First-principles data

| formula | space group | system | theory | remark | result |
|---|---|---|---|---|---|
| Hf2TiGa2 | P4/mbm, tetragonal | (100) surface, film thickness 6.9 Å | PBEsol | - | DOS near EF (about ±0.2 eV) 1.028 states/eV per atom; spin polarization P close to the Fermi level 7.73 %; largest single-site spin moment (m_max) 0.883 μ_B |
| Sc2Ag2C | - | (11-20) surface slab, with a thickness of about 10 Å, orientation given in the ordered crystal's own axes | BEEF-vdW | - | DOS near EF (about ±0.2 eV) 0.536 states/eV per atom |
| VGe2 | I4/mmm, tetragonal | - | HSE06 | - | DOS near EF (about ±0.2 eV) 0.318 states/eV per atom; ⟨vF⟩ 6.595 10⁵ m/s |
| MnBiO4 | - | (110) surface slab, ~8 Å thick, indexed on the ordered crystal's axes, outermost O replaced by Se | r2SCAN | - | DOS near EF (about ±0.2 eV) 0.296 states/eV per atom; spin polarization P close to the Fermi level 97.41 %; largest single-site spin moment (m_max) 3.481 μ_B |
| Sr5AgO6 | C2/m | (010) surface, 15.8 Å film | r2SCAN | - | DOS near EF (about ±0.2 eV) 0.261 states/eV per atom |
| NbRu4CuAl4 | Amm2, orthorhombic | (010) surface, film thickness 8.4 Å | HSE06 | - | DOS near EF (about ±0.2 eV) 0.330 states/eV per atom |
| rocksalt TmSb | - | - | TM | - | DOS near EF (about ±0.2 eV) 3.426 states/eV per atom; ⟨vF⟩ 1.060 10⁵ m/s; spin polarization P close to the Fermi level -85.01 %; largest single-site spin moment (m_max) 1.547 μ_B |
| Fe2Co | I4/mmm, tetragonal | (110) surface, film thickness 5.9 Å | PBEsol | - | DOS near EF (about ±0.2 eV) 0.880 states/eV per atom; spin polarization P close to the Fermi level -59.05 %; largest single-site spin moment (m_max) 2.792 μ_B |
| W2IrRh | I4/mmm, tetragonal | (100) surface, film thickness 5.8 Å | HSEsol | - | DOS near EF (about ±0.2 eV) 0.698 states/eV per atom |
| SrAu2Ga2Sn | - | (11-20) surface slab, ~9 Å thick, outermost Au replaced by Cd | r2SCAN | - | DOS near EF (about ±0.2 eV) 0.373 states/eV per atom |
| Li2CaAg2As2 | R-3m, rhombohedral | - | SCAN+rVV10 | - | DOS near EF (about ±0.2 eV) 0.096 states/eV per atom |
| Cu8Al | I4/mmm, tetragonal | (100) surface, film thickness 7.6 Å | r2SCAN+D3(BJ)-ATM | doubtful | DOS near EF (about ±0.2 eV) 0.279 states/eV per atom |
| Zr2Si | P-62m | - | HSEsol | - | DOS near EF (about ±0.2 eV) 0.408 states/eV per atom |
| Ti2NbVO8 | Imm2, orthorhombic | (100) surface, film thickness 9.8 Å | LDA | - | DOS near EF (about ±0.2 eV) 0.341 states/eV per atom; spin polarization P close to the Fermi level 56.31 %; largest single-site spin moment (m_max) 1.984 μ_B |
| WPt3Ni | C2/c, monoclinic | (110) surface, film thickness 8.4 Å | HISS | - | DOS near EF (about ±0.2 eV) 0.597 states/eV per atom |
| Fe5CoNi4 | P4/m, tetragonal | (110) surface, film thickness 7.9 Å | HISS | doubtful: the cells may be in different spin or electronic states, so their differences needn't come from the stated change | DOS near EF (about ±0.2 eV) 0.151 states/eV per atom; spin polarization P close to the Fermi level 48.25 %; largest single-site spin moment (m_max) 3.399 μ_B |